First-principles data

[r2SCAN molecular dynamics] cubic GaSb (space group No. 216), primary knock-on gallium atom, 144-atom simulation box at 0 K, individual trajectory at recoil energy 7.57 eV, 4 bonded Sb neighbours, impulse along [0.27 -0.77 1] at 48° to the direction towards one of them, Ga atom 4.2 Å forward along the recoil axis and 1.1 Å off it: potential energy relative to the perfect crystal at 59.82 fs = 3.35 eV, potential energy relative to the perfect crystal at 88.35 fs = 4.67 eV, potential energy relative to the perfect crystal at 135.44 fs = 5.74 eV, potential energy relative to the perfect crystal at 195.44 fs = 6.31 eV, potential energy relative to the perfect crystal at 292.94 fs = 6.00 eV, potential energy relative to the perfect crystal at 435.44 fs = 5.24 eV
[RPBE on r2SCAN geometries] cubic BN (space group No. 216), primary knock-on boron atom, 184-atom simulation box at 0 K, individual trajectory at recoil energy 51.4 eV, 4 bonded N neighbours, impulse along [1 1 0.17] at 28° to the direction towards one of them, B atom 2.5 Å forward along the recoil axis and 0.3 Å off it (remark: not checked against measurements): trajectory maximum of E_pot − E_pot(perfect crystal) = 39.87 eV
[DFT-r2SCAN] GaN (space group P63mc), recoiling N atom, wurtzite structure, bonded to 4 Ga, 192-atom cell at 0 K, kicked along [-0.79 -0.21 1 -0.34], 40° from pointing at a bonded neighbour, on a line that passes 1.2 Å from the Ga atom 1.5 Å ahead, one trajectory after a recoil of 42.8 eV (remark: not checked against measurements): trajectory maximum of E_pot − E_pot(perfect crystal) = 32.46 eV
[RPBE on r2SCAN geometries] Si2N2O, primary knock-on nitrogen atom, sinoite-type, c < b < a setting, 3-coordinated by Si, 200-atom cell, T = 0 K, PKA direction ~3° from [010], 26° from the closest bond direction, passing 0.6 Å from the N atom 2.8 Å ahead, one run, E_PKA = 27.1 eV (remark: not checked against measurements): trajectory maximum of E_pot − E_pot(perfect crystal) = 19.06 eV
[DFT-r2SCAN] InGaAs2, primary knock-on arsenic atom, CuAu-ordered ZB, first shell 2 Ga and 2 In, 144 atoms per supercell, 0 K, recoil direction roughly 3° from [-1-1-1], 2° off the closest bond, b = 0.1 Å from the In atom 2.6 Å downstream, single run, E_R = 11.9 eV (remark: not checked against measurements): trajectory maximum of E_pot − E_pot(perfect crystal) = 9.76 eV
[RPBE on r2SCAN geometries] WSe2, primary knock-on selenium atom, 2H, 3-fold W-coordinated PKA, 150 atoms, T = 0 K, r2SCAN+rVV10 lattice constants, PKA direction [0.7 0.3 -1 0.48] at 31° to a bond, impact parameter 0.9 Å on the Se atom 4.6 Å ahead, one run, E_PKA = 67.5 eV (remark: not checked against measurements): trajectory maximum of E_pot − E_pot(perfect crystal) = 49.62 eV
[PBEsol on r2SCAN geometries] cubic GaP (space group No. 216), primary knock-on gallium atom, 144-atom simulation box at 0 K, individual trajectory at recoil energy 35.7 eV, 4 bonded P neighbours, impulse along [1 1 0.17] at 28° to the direction towards one of them, Ga atom 3.8 Å forward along the recoil axis and 0.5 Å off it (remark: not checked against measurements): trajectory maximum of E_pot − E_pot(perfect crystal) = 23.78 eV
[HSE06 on r2SCAN geometries] HfO2, recoiling O atom, monoclinic baddeleyite structure, axes a < b < c, β = 99°, bonded to 3 Hf, 192-atom cell at 0 K, kicked along [0.28 -0.91 -1], 45° from pointing at a bonded neighbour, on a line that passes 0.3 Å from the O atom 2.5 Å ahead, one trajectory after a recoil of 39.1 eV (remark: not checked against measurements; the pseudopotentials are a few % off in the closest collision): trajectory maximum of E_pot − E_pot(perfect crystal) = 28.68 eV